MgAuAg3 in Cmcm by EAM (force field) (remark: doubtful: it relaxed to a cell whose proportions differ from the given one's by over 8%) => bulk modulus 94 GPa